DFT results

1. In2CO in P4/mmm, -1% (001) biaxial strain: PBE+D4 avg. Fermi velocity vF 8.101 10⁵ m/s
2. HfN in P63/mmc: PW91 (remark: doubtful) avg. Fermi velocity vF 4.808 10⁵ m/s
3. hexagonal close-packed Sn: SCAN (remark: doubtful) avg. Fermi velocity vF 12.95 10⁵ m/s
4. L12 SiNi3, keeping the PtNi3 lattice: DFT (LDA) avg. Fermi velocity vF 1.560 10⁵ m/s, maximum local spin moment 0.000 μB
5. L11 NiCu, -2% (0001) biaxial strain: DFT (LDA) avg. Fermi velocity vF 3.831 10⁵ m/s, maximum local spin moment 0.000 μB
6. NiBNP in P-6m2: rev-vdW-DF2 (remark: doubtful) avg. Fermi velocity vF 2.846 10⁵ m/s
7. simple cubic Sb, 6 GPa: DFT-PBEsol avg. Fermi velocity vF 16.67 10⁵ m/s
8. Mg2TlAl in F-43m: DFT-r2SCAN (remark: doubtful) avg. Fermi velocity vF 8.871 10⁵ m/s
9. ThAl2 in P6/mmm, +2.4% uniaxial strain along [0001]: DFT-PBEsol (remark: doubtful) avg. Fermi velocity vF 4.199 10⁵ m/s
10. Se in Pbam: PBE+D3(BJ) (remark: doubtful) avg. Fermi velocity vF 11.28 10⁵ m/s
11. TiGe2 in P6/mmm: DFT-r2SCAN avg. Fermi velocity vF 5.667 10⁵ m/s, structural energy difference relative to the Immm form 192.9 meV per atom
12. WN in F-43m: DFT-PBE (remark: doubtful) avg. Fermi velocity vF 4.700 10⁵ m/s
13. ZrN in P63/mmc, +0.5% [0001] uniaxial strain: DFT-r2SCAN (remark: doubtful) avg. Fermi velocity vF 4.641 10⁵ m/s
14. CsCeO2 in P4/mmm, +1% [001] uniaxial strain: DFT (LDA) avg. Fermi velocity vF 1.121 10⁵ m/s, maximum local spin moment 0.203 μB, strain energy 0.147 meV per atom, stress along the uniaxial loading direction (positive for tension) 0.413 GPa
15. AgIn in R-3m, +2% biaxial strain in the (0001) plane: DFT-PBEsol (remark: doubtful) avg. Fermi velocity vF 11.70 10⁵ m/s, strain energy 5.032 meV per atom
16. fcc In: DFT-r2SCAN (remark: doubtful) avg. Fermi velocity vF 14.98 10⁵ m/s
17. CdSb in P4/mmm: SCAN (remark: doubtful) avg. Fermi velocity vF 10.40 10⁵ m/s
18. Co2P in Fm-3m, (001) in-plane biaxial strain of +2.25%, no out-of-plane cell relaxation: DFT-PBE avg. Fermi velocity vF 4.674 10⁵ m/s